crystal  system  theory  remark  Sb 3d core-electron binding energy shift (ΔCEBE) relative to the pristine lattice [eV]  initial-state component of the antimony 3d XPS chemical shift, referenced to the defect-free host [eV]  core-hole screening component of the antimony 3d XPS chemical shift vs. the defect-free crystal [eV]
cubic GaSb  hydrogen–vacancy complex (H(i)–Vac(Ga)), charge -2, atom: Sb with 3 Ga at 2.63 to 2.64 Å, 2.3 Å from the defect  r2SCAN ΔSCF  such values missed their lab check, which had only other elements; one k-point can split like atoms by about 0.3 eV  -0.93  -0.91  -0.02